compound	case	method	remark	result
monoclinic HfO2	In–S defect pair (In_Hf–S_O), charge 0, spin 1/2, on the O site with 3 Hf at a mean 2.08 Å, about C1 symmetry, nucleus: O with 2 Hf at 2.06 to 2.07 Å, 1 In at 2.34 Å and 1 S at 2.36 Å, 2.36 Å from the atom with the most spin	r2SCAN on HSE06 geometries	this charge is never the stable one; in a test radical the isotropic part was over 25% off the all-electron value	isotropic ¹⁷O hyperfine coupling a -78.6 MHz; axial ¹⁷O hyperfine coupling b (A∥ = a + 2b) -56.5 MHz
monoclinic ZrO2	Pt replacing Zr (Pt_Zr), charge -3, spin 1/2, about C1 symmetry, nucleus: O with 2 Zr at 1.97 to 2.06 Å and 1 Pt at 2.21 Å, 2.21 Å from the atom with the most spin	PBEsol on HSE06 geometries	this charge is never the stable one	isotropic ¹⁷O hyperfine coupling a -80.6 MHz; axial ¹⁷O hyperfine coupling b (A∥ = a + 2b) -11.1 MHz; quadrupole coupling eQVzz/h of ¹⁷O -2.58 MHz; net spin on the atom (in its Voronoi cell) 0.089 electrons